First-principles data

At the r2SCAN+rVV10 level, MoSCl (space group No. 11) shows a net moment of 0.00 μB per atom.
According to optB86b-vdW, Ca2Ti2O5Cl2 (space group I4/mmm) has a volume of 15.3 Å³ per atom.
According to r2SCAN+U, Cr2VO7 (space group No. 173) has a density of 2.81 g/cm³ and an energy above competing phases of 14 meV/atom.
According to DFT (PBE), Cs2PtSb2 (space group No. 63) has an energy of formation of -0.50 eV per atom.